Q: What does optB88-vdW//rev-vdW-DF2 give for acetylacetonate transfer from adsorbed Al(acac) to the Rh(111) surface to leave a bare Al adatom (acac: acetylacetonate) (remark: the same calculation in rev-vdW-DF2 missed its lab check)?
A: The energy barrier for the surface reaction from the adsorbed initial state is 1.78 eV.

Q: What does rev-vdW-DF2 give for BH2F* → BH2* + F* on Mo(110) (remark: this method missed its lab check)?
A: The energy barrier for the surface reaction from the adsorbed initial state is 0.60 eV and the Ea,app (from the gas-phase reactant) is -1.45 eV.

Task: estimate the RPBE//rev-vdW-DF2 result for SiCl2N(C(CH3)(NCH(CH3)2))(CH(CH3)2)* → iPr-amd* + SiCl2* on the Ni-terminated δ-Ni2Si(100) surface (axes b < a < c) (iPr-amd: N,N'-diisopropylacetamidinate).
Answer: energy barrier for the surface reaction from the adsorbed initial state 0.54 eV

Task: estimate the RPBE//rev-vdW-DF2 result for the reaction chain-C6* → CCCC* + C2* on Al-terminated θ-CuAl2(001) (chain-C6: a chain of bare carbon atoms) (remark: the surface itself rearranges).
Answer: energy barrier for the surface reaction from the adsorbed initial state 1.72 eV

Task: estimate the rev-vdW-DF2 result for the reaction MoCl5* → MoCl4* + Cl* on Si-terminated tetragonal MoSi2(112) precovered with 7.3 H per nm² (1.24 nm² cell) (remark: this method missed its lab check on clean surfaces' barriers; the layer rearranges into a higher form than its reference, and a lower one may exist; it may split as it lands; the surface itself rearranges).
Answer: energy barrier for the surface reaction from the adsorbed initial state 0.48 eV

Task: estimate the optB88-vdW//rev-vdW-DF2 result for CH3* + CH* formation from CH3CH* on the (10-11) plane of ε-TaN with a terminating N layer (remark: the same calculation in rev-vdW-DF2 missed its lab check).
Answer: energy barrier for the surface reaction from the adsorbed initial state 0.58 eV

Q: What does r2SCAN+rVV10//rev-vdW-DF2 give for the reaction CH3CHCH* → CH3CCH* + H* on Si-terminated Mo3Si(110) (remark: the same calculation in rev-vdW-DF2 missed its lab check)?
A: The energy barrier for the surface reaction from the adsorbed initial state is 0.79 eV.

Q: What does r2SCAN+rVV10//rev-vdW-DF2 give for IrCl3* → IrCl2* + Cl* on Ir(111) (remark: the same calculation in rev-vdW-DF2 missed its lab check; it probably has a faster way to split)?
A: The energy barrier for the surface reaction from the adsorbed initial state is 0.34 eV and the Ea,app (from the gas-phase reactant) is -4.66 eV.

Q: What does rev-vdW-DF2 give for TiCl3(ads) → TiCl2(ads) + Cl(ads) on Si-terminated C54-phase TiSi2(111) (remark: this method missed its lab check; the saddle has no imaginary mode on a rigid slab; an earlier saddle may be higher; the saddle is mainly another motion than the bond's breaking)?
A: The energy barrier for the surface reaction from the adsorbed initial state is 0.23 eV.

Task: estimate the RPBE//rev-vdW-DF2 result for the reaction MoH2Cp2* → MoH2(cyclo[CCHCHCHCH])(Cp)* + H* on Mo/N-terminated β-Mo2N(001) (remark: it probably has a faster way to split).
Answer: energy barrier for the surface reaction from the adsorbed initial state 0.65 eV and Ea,app (from the gas-phase reactant) -0.67 eV

Task: estimate the r2SCAN+rVV10//rev-vdW-DF2 result for RuOF2* → RuOF* + F* on Ru(0001) (remark: the same calculation in rev-vdW-DF2 missed its lab check; may be bound too weakly, as this method favours another spin).
Answer: energy barrier for the surface reaction from the adsorbed initial state 0.29 eV and Ea,app (from the gas-phase reactant) -4.35 eV

Q: What does optB88-vdW//rev-vdW-DF2 give for the reaction CH4* → CH3* + H* on Co/Si-terminated CoSi2(110) (remark: the same calculation in rev-vdW-DF2 missed its lab check)?
A: The energy barrier for the surface reaction from the adsorbed initial state is 1.03 eV and the Ea,app (from the gas-phase reactant) is 0.85 eV.

Q: What does optB88-vdW//rev-vdW-DF2 give for the dissociation of SiHN(C(CH3)(NCH3))(CH3)* into Me-amd* and SiH* on Cu(111) (Me-amd: N,N'-dimethylacetamidinate) (remark: the same calculation in rev-vdW-DF2 missed its lab check)?
A: The energy barrier for the surface reaction from the adsorbed initial state is 0.48 eV.

Q: What does rev-vdW-DF2 give for NH3* → NH2* + H* on Pt(111) (remark: this method missed its lab check)?
A: The energy barrier for the surface reaction from the adsorbed initial state is 1.38 eV and the Ea,app (from the gas-phase reactant) is 0.19 eV.

Task: estimate the rev-vdW-DF2 result for AlHI* dissociation to AlH* + I* on the NiAl(110) surface exposing both Al and Ni (remark: this method missed its lab check).
Answer: energy barrier for the surface reaction from the adsorbed initial state 0.20 eV

Q: What does optB88-vdW//rev-vdW-DF2 give for the fragmentation of adsorbed Ta(CH3O)4 into Ta(CH3O)3 and CH3O adspecies on Si-terminated TaSi2(10-12) (remark: the same calculation in rev-vdW-DF2 missed its lab check)?
A: The energy barrier for the surface reaction from the adsorbed initial state is 0.73 eV.